Calculated properties

Task: estimate the r2SCAN+D3(BJ) result for Nb3S5Se [P3m1].
Answer: electronic DOS in a window of about ±0.2 eV centered on the Fermi energy 0.928 states/eV per atom

Q: What does TM give for HfCo<sub>2</sub>Si<sub>2</sub> [#139] ((100) plane strained biaxially by +1.5%, remaining dimensions unchanged)?
A: The electronic DOS in a window of about ±0.2 eV centered on the Fermi energy is 0.461 states/eV per atom, the strain energy E<sub>s</sub> is 8.594 meV per atom and the mean biaxial stress (tension positive) is 6.944 GPa.

Task: estimate the r2SCAN+rVV10 result for TaSi<sub>3</sub>C<sub>4</sub> [#160].
Answer: electronic DOS in a window of about ±0.2 eV centered on the Fermi energy 0.306 states/eV per atom

Q: What does TPSS give for Nb3Pd [P4/mmm] (remark: doubtful)?
A: The electronic DOS in a window of about ±0.2 eV centered on the Fermi energy is 1.038 states/eV per atom.

Task: estimate the LDA result for Zr2CrFe3 [R-3m] (remark: not the ground state; doubtful: it relaxed to a cell whose proportions differ from the given one's by over 8%).
Answer: electronic DOS in a window of about ±0.2 eV centered on the Fermi energy 1.245 states/eV per atom, spin polarisation in the vicinity of the Fermi level -7.81 % and highest spin magnetic moment among all atomic sites 0.125 Bohr magnetons

Q: What does r2SCAN+rVV10 give for NiRu<sub>2</sub>Ti [#123]?
A: The electronic DOS in a window of about ±0.2 eV centered on the Fermi energy is 0.916 states/eV per atom and the average v<sub>F</sub> is 4.177 10⁵ m/s.

Task: estimate the PBEsol result for ScLuCS [#160].
Answer: electronic DOS in a window of about ±0.2 eV centered on the Fermi energy 0.079 states/eV per atom, isotropic shear modulus μ (Hill approximation) 93.18 GPa, polycrystalline Young's modulus (Hill) 223.7 GPa, second-order elastic constant C<sub>11</sub> 249.6 GPa, second-order elastic constant C<sub>12</sub> 65.95 GPa and second-order elastic constant C<sub>13</sub> 63.49 GPa

Q: What does optB88-vdW give for Al<sub>2</sub>Pt<sub>5</sub>Y [#139]?
A: The electronic DOS in a window of about ±0.2 eV centered on the Fermi energy is 0.248 states/eV per atom.

Task: estimate the HSE06 result for ordered Ta<sub>0.5</sub>Nb<sub>0.5</sub>W<sub>0.5</sub>Mo<sub>0.5</sub> [#216].
Answer: electronic DOS in a window of about ±0.2 eV centered on the Fermi energy 0.607 states/eV per atom and average v<sub>F</sub> 7.907 10⁵ m/s

Task: estimate the r²SCAN result for PbLiCa [#139].
Answer: electronic DOS in a window of about ±0.2 eV centered on the Fermi energy 0.607 states/eV per atom

Q: What does r2SCAN+rVV10 give for PbGe<sub>9</sub> [#8]?
A: The electronic DOS in a window of about ±0.2 eV centered on the Fermi energy is 0.029 states/eV per atom.

Q: What does BEEF-vdW give for ZrSc<sub>4</sub> [#87]?
A: The electronic DOS in a window of about ±0.2 eV centered on the Fermi energy is 1.479 states/eV per atom.

Q: What does HSE06 give for GaSr<sub>2</sub>O<sub>4</sub> [#139] (remark: doubtful: the average over energy may be far from the value at the Fermi level itself, and can even change the other way)?
A: The electronic DOS in a window of about ±0.2 eV centered on the Fermi energy is 0.704 states/eV per atom.

Task: estimate the PBEsol result for CoErSi [#129].
Answer: electronic DOS in a window of about ±0.2 eV centered on the Fermi energy 2.997 states/eV per atom, spin polarisation in the vicinity of the Fermi level -82.16 % and highest spin magnetic moment among all atomic sites 2.571 Bohr magnetons

Q: What does r²SCAN give for Gd3GaO [Pm-3m] (-3.6% uniaxial strain along [001], other dimensions held) (remark: not the ground state)?
A: The electronic DOS in a window of about ±0.2 eV centered on the Fermi energy is 0.515 states/eV per atom, the spin polarisation in the vicinity of the Fermi level is 20.77 %, the highest spin magnetic moment among all atomic sites is 7.099 Bohr magnetons, the strain energy E<sub>s</sub> is 13.29 meV per atom and the stress along the uniaxial loading direction (positive for tension) is -6.160 GPa.

Task: estimate the HSE06 result for MoTiZr [#156].
Answer: electronic DOS in a window of about ±0.2 eV centered on the Fermi energy 0.640 states/eV per atom and average v<sub>F</sub> 3.973 10⁵ m/s

Q: What does PBEsol+SOC give for hcp Rh (at 8 GPa)?
A: The electronic DOS in a window of about ±0.2 eV centered on the Fermi energy is 1.589 states/eV per atom.

Q: What does HISS give for Al<sub>3</sub>Rh<sub>2</sub>Mn [#123] (under biaxial strain of +0.75% in the (001) plane)?
A: The electronic DOS in a window of about ±0.2 eV centered on the Fermi energy is 0.198 states/eV per atom, the spin polarisation in the vicinity of the Fermi level is -33.62 %, the highest spin magnetic moment among all atomic sites is 3.884 Bohr magnetons, the strain energy E<sub>s</sub> is 0.996 meV per atom and the mean biaxial stress (tension positive) is 1.700 GPa.

Q: What does PBEsol give for Ba2CuO3 [Immm]?
A: The electronic DOS in a window of about ±0.2 eV centered on the Fermi energy is 0.115 states/eV per atom.

Q: What does OFR2 give for WSi [#129] (uniaxial [100] strain of -1%)?
A: The electronic DOS in a window of about ±0.2 eV centered on the Fermi energy is 0.238 states/eV per atom, the average v<sub>F</sub> is 4.812 10⁵ m/s, the strain energy E<sub>s</sub> is 1.278 meV per atom and the stress along the uniaxial loading direction (positive for tension) is -2.970 GPa.

Q: What does PBEsol give for Ga<sub>2</sub>NAs [#160]?
A: The electronic DOS in a window of about ±0.2 eV centered on the Fermi energy is 0.141 states/eV per atom.

Q: What does r²SCAN give for rhombohedral Ni3Se2 [R32]?
A: The electronic DOS in a window of about ±0.2 eV centered on the Fermi energy is 0.419 states/eV per atom, the orientationally averaged unscreened plasma frequency is 3.293 eV, the in-plane Drude plasma frequency is 3.295 eV, the bare c-axis plasma frequency ω<sub>p</sub>,c is 3.289 eV, the mean ρ<sub>0</sub> × λ over crystal directions is 18.14 10⁻¹⁶ Ω m² and the (ρλ)_ab is 18.08 10⁻¹⁶ Ω m².

Task: estimate the PBEsol result for In<sub>2</sub>Au<sub>2</sub>Co [#156].
Answer: electronic DOS in a window of about ±0.2 eV centered on the Fermi energy 0.757 states/eV per atom, spin polarisation in the vicinity of the Fermi level -44.08 % and highest spin magnetic moment among all atomic sites 0.992 Bohr magnetons

Task: estimate the r²SCAN result for Mn<sub>2</sub>Ni<sub>3</sub>Co [#10] (keeping the CoNi<sub>3</sub>Al<sub>2</sub> lattice).
Answer: electronic DOS in a window of about ±0.2 eV centered on the Fermi energy 0.376 states/eV per atom, spin polarisation in the vicinity of the Fermi level -31.14 % and highest spin magnetic moment among all atomic sites 3.625 Bohr magnetons

Task: estimate the HSE06 result for AlTi<sub>2</sub> [#139].
Answer: electronic DOS in a window of about ±0.2 eV centered on the Fermi energy 0.360 states/eV per atom and average v<sub>F</sub> 5.392 10⁵ m/s

Q: What does r²SCAN give for CoTiGe [#189]?
A: The electronic DOS in a window of about ±0.2 eV centered on the Fermi energy is 0.593 states/eV per atom, the spin polarisation in the vicinity of the Fermi level is 11.33 % and the highest spin magnetic moment among all atomic sites is 0.670 Bohr magnetons.

Task: estimate the r²SCAN result for Rh<sub>2</sub>YB<sub>2</sub> [#70] (keeping the CaRh<sub>2</sub>B<sub>2</sub> lattice).
Answer: electronic DOS in a window of about ±0.2 eV centered on the Fermi energy 0.392 states/eV per atom

Q: What does PBEsol give for In<sub>3</sub>O<sub>4</sub>I [#123] (keeping the Bi<sub>3</sub>O<sub>4</sub>I lattice)?
A: The electronic DOS in a window of about ±0.2 eV centered on the Fermi energy is 0.117 states/eV per atom.

Task: estimate the r²SCAN result for ordered CoNiGe<sub>0.5</sub>Si<sub>0.5</sub> [#99].
Answer: electronic DOS in a window of about ±0.2 eV centered on the Fermi energy 0.650 states/eV per atom, spin polarisation in the vicinity of the Fermi level -76.04 % and highest spin magnetic moment among all atomic sites 1.159 Bohr magnetons

Q: What does vdW-DF2 give for B19 IrW [#51]?
A: The electronic DOS in a window of about ±0.2 eV centered on the Fermi energy is 0.712 states/eV per atom and the average v<sub>F</sub> is 5.302 10⁵ m/s.

Task: estimate the r²SCAN result for Pt<sub>5</sub>Ag<sub>3</sub> [#38] (keeping the Ag<sub>3</sub>Au<sub>5</sub> lattice).
Answer: electronic DOS in a window of about ±0.2 eV centered on the Fermi energy 0.696 states/eV per atom

Task: estimate the r²SCAN result for Hf3TaN4 [Pmm2] (+0.75% uniaxial strain along [100]).
Answer: electronic DOS in a window of about ±0.2 eV centered on the Fermi energy 0.308 states/eV per atom, strain energy E<sub>s</sub> 1.010 meV per atom and stress along the uniaxial loading direction (positive for tension) 3.801 GPa